Li2CdPd (Fm-3m), neutral lithium monovacancy (VLi), 32-atom cell; WC; density of states within about 0.4 eV of the Fermi level: 0.312 states/eV per atom
Ba5Al5Pb (P-6m2), substitutional lanthanum on the barium site (LaBa) (5-fold site), 1 in 15; r2SCAN; density of states within about 0.4 eV of the Fermi level: 0.355 states/eV per atom
Ge2BiSbTe5 (Cm); PET-MAD-S 1.6 (machine-learned potential); volume: 32.8 Å³/atom
Zr3CN2 (P-3m1), neutral zirconium monovacancy (VZr) (next to 3 C and 3 N), 24-atom cell; PBEsol; mean outward shift of the defect site's first shell of neighbours: 0.099 Å; largest shift of a host atom: 0.128 Å
NbSiC2 (P63mc), neutral O interstitial, 32-atom cell, from the pure elements; SevenNet-l3i5 (machine-learned potential); formation energy: 0.21 eV
AuCuSn2 (P3m1); PET-OMat-S (machine-learned potential); formation energy: -0.13 eV/atom
β-tungsten diphosphide, substitutional germanium on the phosphorus site (GeP) (4-fold site), 1 in 24; PW91; density of states within about 0.4 eV of the Fermi level: 0.205 states/eV per atom
cadmium chloride (R-3m), 2D sheet, 3 layers; PBE+D3(BJ); mean distance to the nearest neighbour: 2.656 Å; height between the outermost atoms: 14.69 Å; mean spacing of the layers: 5.887 Å
Ta2TiC3 (I4/mmm), substitutional zirconium on the titanium site (ZrTi), 1 in 5; PBEsol; lattice constant a: 3.128 Å; lattice constant c: 13.27 Å; mean distance from the doped site to its 6 nearest neighbours: 2.264 Å; change in volume per atom: 1.491 %
Ti5Nb (P6/mmm), neutral Nb-on-Ti antisite (14-fold site), 36-atom cell; r2SCAN+SOC; density of states within about 0.4 eV of the Fermi level: 1.177 states/eV per atom
Cu2WP2Cl2 (Fmm2), 2D sheet, 4 layers; PBE+D3(BJ) (remark: doubtful); work function: 3.83 eV
ordered HfSnSe1.5S2.5 (Cm); PET-OMAD-S+D3(BJ) (machine-learned potential); formation energy: -0.99 eV/atom
ThCu2H2 (P6/mmm), neutral copper monovacancy (VCu), 30-atom cell; r2SCAN+SOC; density of states within about 0.4 eV of the Fermi level: 0.411 states/eV per atom
K3NaTe2 (P-4m2); PBE; bulk modulus: 15 GPa
In2GaAlP4 (R3m), neutral Ga-on-Al antisite, 32-atom cell, from the pure elements; SevenNet-l3i5 (machine-learned potential); formation energy: 0.45 eV
Ti2TaNi6Pt3 (Pmm2), Cu substituting for Ni (site 6 of 6), 8.33% Cu; LDA; density of states within about 0.4 eV of the Fermi level: 0.697 states/eV per atom